Simulation summary

| formula | theory | remark | result |
|---|---|---|---|
| Cl diffusion along the Σ9 (114)[1-10] symmetric tilt grain boundary in bcc Mo | r2SCAN meta-GGA | this method missed its lab check | activation energy for diffusion along [1-10] (including any defect formation energy) 1.31 eV; activation energy for diffusion along [22-1] (including any defect formation energy) 3.14 eV; minimum activation energy over directions, referenced to bulk diffusion -1.76 eV; Ea,gb(min) − Ea,bulk + ΔE_seg -4.35 eV |
| Nb diffusion along the Σ5 (310)[001] symmetric tilt grain boundary in fcc Rh | r2SCAN meta-GGA | this method missed its lab check; may depend on the cell's width | activation energy for diffusion along [001] (including any defect formation energy) 1.64 eV; minimum activation energy over directions, referenced to bulk diffusion -2.04 eV; Ea,gb(min) − Ea,bulk + ΔE_seg -2.26 eV |